Computed values

At the HSE06 level, zirconium-site yttrium in baddeleyite (ZrO$_{2}$) (charge 0, spin 1/2, about C1 symmetry, nucleus: Zr with 7 O at 2.06 to 2.19 Å, 2.19 Å from the atom with the most spin) (remark: a lower, rearranged state exists; the isotropic part is numerically unsure by about 3 MHz; the isotropic part lacks core polarization) shows an isotropic ⁹¹Zr hyperfine coupling a of 10.0 MHz.